Computed values

Task: estimate the r²SCAN result for monoclinic AmBa2K3O6 (C2/m).
Answer: net magnetization 0.20 T